DFT results

1. orthorhombic Tl2AgCuTe2 (Pmn21): r2SCAN with spin-orbit coupling valley splitting at the valence band maximum (r2SCAN) 0.000 meV
2. U2Ge (Pnma): r2SCAN largest atom-resolved magnetic moment 1.72 Bohr magnetons, magnetisation μ0M 0.00 T, absolute value of the spin polarization at EF 0.0 %, ferromagnetic stabilization energy relative to the lowest competing magnetic order -34 meV per magnetic atom
3. ZrRhSi (Pnma): r2SCAN density ρ 7.69 g/cc, E_hull (compound itself excluded from the hull) -83 meV per atom, cohesive energy 6.43 eV/atom, N(EF) 0.61 per eV per atom
4. Mn3Co2Rh4Ge3 (P-3m1): r2SCAN largest atom-resolved magnetic moment 3.67 Bohr magnetons, magnetisation μ0M 1.12 T, absolute value of the spin polarization at EF 77 %, ferromagnetic stabilization energy relative to the lowest competing magnetic order 56 meV per magnetic atom
5. triclinic Li2NiF4 (lithium tetrafluoronickelate(II)) (P1): HSE06 computed band gap 5.84 eV
6. tetragonal Gd2Au2Sn (P42/mnm): r2SCAN (remark: the magnetic order is undecided) largest atom-resolved magnetic moment 7.09 Bohr magnetons, magnetisation μ0M 0.01 T, absolute value of the spin polarization at EF 4 %, ferromagnetic stabilization energy relative to the lowest competing magnetic order -3 meV per magnetic atom
7. rhombohedral Mn3Cl8 (R-3m): r2SCAN+rVV10 largest atom-resolved magnetic moment 3.94 Bohr magnetons, magnetisation μ0M 0.61 T, absolute value of the spin polarization at EF 100 %, ferromagnetic stabilization energy relative to the lowest competing magnetic order 7 meV per magnetic atom
8. BaSrMn2O6 (Fm-3m): r2SCAN+U G 124 GPa, E-modulus 302 GPa
9. hexagonal UNi3B2 (P6/mmm): r2SCAN (remark: the magnetic order is undecided) total magnetic moment per atom 0.50 μB/atom
10. orthorhombic BaCo4S4 (Cmmm): r2SCAN average volume per atom 20.1 A^3/atom
11. tetragonal Li5CaEuBi3 (I4mm): r2SCAN+rVV10 largest atom-resolved magnetic moment 6.94 Bohr magnetons, magnetisation μ0M 0.00 T, ferromagnetic stabilization energy relative to the lowest competing magnetic order -3 meV per magnetic atom
12. tetragonal BaReN2 (P4/mmm): r2SCAN density ρ 8.65 g/cc, cohesive energy 5.36 eV/atom, N(EF) 0.37 per eV per atom